DFT results

When Pd (Fm-3m) is measured, a = 3.891 Å (fcc, powder, 298 K, X-ray diffraction) and the density is 12 g/cm³ (at STP). With DFT (PBEsol), we obtain for Pd (palladium) a lattice constant a of 3.873 Å, a density of 12.17 g/cm³, a mean distance to the nearest neighbour of 2.739 Å and a mean distance from Pd to its 12 nearest neighbours of 2.739 Å.
Calculations on a gallium atom occupying an aluminum lattice site in beta-nickel monoaluminide (25% Ga doping) with r2SCAN meta-GGA yield a lattice constant a of 2.865 Å, a mean distance from the doped site to its 8 nearest neighbours of 2.481 Å and a change in volume per atom of 0.377 %.
With r2SCAN meta-GGA, we obtain for a phosphorus atom occupying an antimony lattice site in Na3SbO4 (trisodium antimonate) (P-43n) (substituted fraction x = 1/4) a lattice constant a of 6.125 Å, a mean distance from the doped site to its 4 nearest neighbours of 1.555 Å and a change in volume per atom of -3.376 %.
Calculations on N substituting for O in ZnO (P42/mnm) (1 in 16) with DFT (PBEsol) yield a lattice constant a of 5.498 Å, a lattice constant c of 3.257 Å, a mean distance from the doped site to its 4 nearest neighbours of 1.928 Å and a change in volume per atom of -0.188 %.
Experimentally, NbS2 (P63/mmc) has a = 3.31, c = 11.89 Å (2H) and a density of 4.41 g/cm³ (hexagonal). With PBE+D3(BJ), we obtain for 2H-niobium(IV) sulfide a lattice constant a of 3.302 Å, a lattice constant c of 11.88 Å, a density of 4.651 g/cm³, a mean distance to the nearest neighbour of 2.465 Å and a mean spacing of the layers of 5.938 Å.
Calculations on ordered W0.25Mo0.75S2 (P-6m2) with PBE+D3(BJ) yield a lattice constant a of 3.150 Å and a lattice constant c of 24.17 Å.
Calculations on a scandium atom occupying a lanthanum lattice site in KLaTi2O6 (Amm2) (substituted fraction x = 1/4) with DFT-LDA yield a lattice constant a of 7.672 Å, a lattice constant b of 5.449 Å, a lattice constant c of 5.486 Å, a mean distance from the doped site to its 12 nearest neighbours of 2.650 Å and a change in volume per atom of -0.225 %.
With r2SCAN meta-GGA, we obtain for a zirconium atom occupying a lanthanum lattice site in LaPd2Ge2 (I4/mmm) (substituted fraction x = 1/5) a lattice constant a of 4.312 Å, a lattice constant c of 10.19 Å, a mean distance from the doped site to its 16 nearest neighbours of 3.277 Å and a change in volume per atom of -2.682 %.